Simulation summary

Crystal; Case; Method; Remark; Isotropic ⁶⁹Ga hyperfine coupling a [MHz]; Axial ⁶⁹Ga hyperfine coupling b (A∥ = a + 2b) [MHz]
GaN; (H_i–Mn_Ga) defect complex, charge 0, spin 5/2, about C3v symmetry, nucleus: Ga with 4 N at 1.90 to 1.96 Å, 3.28 Å from the atom with the most spin, mean of 6 alike; DD-PBE0 on HSE06 geometries; the isotropic part lacks core polarization; 15.2; 0.87